DFT results

Bi3CuLa5 in P6_3/mcm, no. 193, La-site Gd (Gd_La) (8-fold site), 1 in 20 by DFT-HSE06 (remark: doubtful: the cells may be in different spin or electronic states, so their differences needn't come from the stated change) => N(E) within ~0.4 eV of EF 0.701 states/eV per atom, net spin magnetic moment per cell 10.63 Bohr magnetons
Ga3NiRh2 in P4/mmm, no. 123, Ga-site Zn (Zn_Ga) (14-fold site), 1 in 12 by DFT (LDA) => N(E) within ~0.4 eV of EF 0.444 states/eV per atom
Sb8Te3 in C2/m, no. 12 by OFR2 => N(E) within ~0.4 eV of EF 0.187 states/eV per atom
C8NbTa4V3 in Pmm2, no. 25, C-site B (B_C) (site 4 of 6), 1 in 16 by r2SCAN+SOC => N(E) within ~0.4 eV of EF 0.398 states/eV per atom
Hf2InN in R-3m, no. 166, N-site C (C_N), 1 in 7 by WC => N(E) within ~0.4 eV of EF 0.362 states/eV per atom
LaIr4Ge6 in I-42m by MVS => N(E) within ~0.4 eV of EF 0.284 states/eV per atom
AgIn4Mg5 in P4/mmm, no. 123 by DFT-r2SCAN (remark: doubtful) => N(E) within ~0.4 eV of EF 0.317 states/eV per atom
Ga5IrZr in P4/mmm, no. 123 by HISS => N(E) within ~0.4 eV of EF 0.278 states/eV per atom
Cr3Si-type AlNb3, Nb-site Lu (Lu_Nb), 8.33% Lu by MVS => N(E) within ~0.4 eV of EF 1.091 states/eV per atom
A15 Cr3Rh in Pm-3n, Ni substituting for Cr, 1 in 24 by DFT-r2SCAN => N(E) within ~0.4 eV of EF 1.277 states/eV per atom
AgPd2Sc3 in P4/mmm, no. 123 by DFT-r2SCAN => N(E) within ~0.4 eV of EF 0.687 states/eV per atom
L21 AlCo2Ta, Ta-site La (La_Ta), 1 in 8 by mBEEF => N(E) within ~0.4 eV of EF 0.332 states/eV per atom, near-EF spin polarization 65.26 %, net spin magnetic moment per cell 14.09 Bohr magnetons, largest local spin magnetic moment μ_spin 1.155 Bohr magnetons